Computed values

We ran DD-r²SCAN + one-dimensional multiphonon theory with HSE06 coupling on a P-for-C substitution complexed with an As-for-Si substitution in 4H-CSi (on the hexagonal site of C and the quasi-cubic site of Si, magnetic moment 0 μB at charge +2 and 1 μB at charge +1, metastable configuration at charge +2) (remark: the same atoms are lower as another defect; one charge is never the lowest (negative U); the pair isn't bound at some charges; from an extrapolated curve; near or past the s-wave limit, so it only shows fast capture; such values missed their lab check badly, and real capture can be far faster) and found that its direct non-radiative multiphonon capture cross-section for electrons at 300 K, defect initially in charge state +2 is 2e-13 cm².